DFT results

formula; system; method; remark; In 3d5/2 core ionization energy (relative to the vacuum level of the surface with no adsorbate, calibrated using one experimental peak) [eV]
bare amorphous InGaZnO₄ substrate; "surface In atom (bonded to 4 O, and to O of the adsorbate; 1.2 Å below the adsorbate-free surface's top heavy atom) beside intact adsorbed RuO4, at a coverage of 0.86/nm²"; HSE06 ΔSCF on r²SCAN+rVV10 geometries; "its lab check passed, but had no case like this; one small patch, and a learned potential made the glass; its calibration, in a metal, may not carry over"; 450.73